Computed values

At the optPBE-vdW level, AlCuNiRh (Pmmm, #47) (remark: without LO-TO splitting) shows a top zone-centre optical mode of 338 1/cm.
According to PET-OMat-S (machine-learned potential), V3Cr3Ge2 (R32) has a minimum optical phonon frequency ω_min at the Γ point (imaginary modes negative) of 147.4 1/cm.
At the TM level, NPbScTi (P-6m2, #187) shows a density of states within about 0.4 eV of the Fermi energy of 0.559 states/eV per atom.
At the WC level, AsGaIn2P2 (Immm, #71) shows a calculated electronic band gap of 0.00 eV.
According to DFT (PBEsol), CPbY3 (Pm-3m, #221) (-0.8% isotropic strain within the (110) plane) has a volume of 22.6 A^3/atom.
At the r2SCAN meta-GGA level, Ba3CdO6Sr2 (C2, #5) (remark: doubtful) shows a harmonic mean of the directional hole effective masses of 4.401 m_0.
At the DFT (PBEsol) level, Hf4FeCu3 (Pmmm) (+2.4% biaxial strain in the (001) plane) shows a volume of 16.3 A^3/atom.
At the r2SCAN meta-GGA level, spinel Co2NiS4 (-3% isotropic strain within the (001) plane) shows a volume of 13.8 A^3/atom.
According to HISS, AlGe2Ir3Mo2W (Pm, #6) has a calculated electronic band gap of 0.00 eV.
According to DFT (PBEsol), Cr2N5TiW2 (P3m1, #156) (ordering with P3m1 symmetry, 5% of pairs unlike) has a calculated electronic band gap of 0.00 eV.
According to HSE06 hybrid DFT, Cd2GePbP4 (I-4) has a calculated smallest direct gap of 0.849 eV.
According to PET-MAD-S 1.6 (machine-learned potential), SrLuF5 (C2/c) has a minimum optical phonon frequency ω_min at the Γ point (imaginary modes negative) of 47.94 1/cm.
According to BEEF-vdW, YNi2Ga2 (Fddd) has a calculated electronic band gap of 0.00 eV.
At the r2SCAN-L level, ordered In0.5Ga0.5BAs2 (Cm, #8) shows a harmonic mean of the directional hole effective masses of 0.148 m_0 and a median optical excitation energy of 3.919 eV.
At the HSE06 hybrid DFT level, Cd3Zn5S4Se4 (P3m1) (at 2 GPa) shows a calculated electronic band gap of 1.82 eV.
At the DFT-LDA level, CuRh8 (I4/mmm, #139) shows a density of states within about 0.2 eV of the Fermi energy of 1.689 states/eV per atom.
According to HISS, CoNi3 (P6_3/mmc, #194) (-2.4% isotropic strain within the (0001) plane) (remark: doubtful: the run may have ended in a false, metastable or unconverged electronic or spin state) has a net spin moment of 1.07 μB per atom. In the lab, unstrained Co0.25Ni0.75 (alloy, Fm-3m) shows a saturation moment per atom of 0.89 μB.
At the MACE-MPA-0 (machine-learned potential) level, CdHfO7Si2 (C2, #5) shows a ΔEf of -2.88 eV/atom.
At the HSE06 hybrid DFT level, VMnPt4Al2 (P4mm) (+2.25% shear strain between [100] and [001]) shows a calculated electronic band gap of 0.00 eV.
According to r2SCAN meta-GGA, infinite-layer LaNiO2 (under 10 GPa pressure) has a density of states within about 0.2 eV of the Fermi energy of 0.128 states/eV per atom, a spin polarisation in the vicinity of the Fermi level of 54.65 % and a largest local magnetic moment (spin contribution) of 0.902 μ_B.
At the DFT (PBEsol) level, In5CuSe6S2 (R3m) (on the lattice of Sc5CuSe6S2) shows a density of states within about 0.4 eV of the Fermi energy of 0.228 states/eV per atom.
According to MACE-MPA-0 (machine-learned potential), L12 Ni3Pt (+1% isotropic strain within the (111) plane) has a strain energy per atom of 3.020 meV per atom and an average in-plane normal stress (+ tensile, − compressive) of 3.873 GPa.
According to r2SCAN meta-GGA, V4ZnAlC2 (P-6m2) (+2% uniaxial strain along [1-100]) has a density of states within about 0.2 eV of the Fermi energy of 0.585 states/eV per atom, a strain energy per atom of 4.282 meV per atom and a uniaxial normal stress (compression negative) of 5.884 GPa.
According to AM05, In2Al2NP3 (P3m1) (remark: doubtful: it includes the strain energy of another functional's geometry) has a ΔEf of -0.18 eV/atom.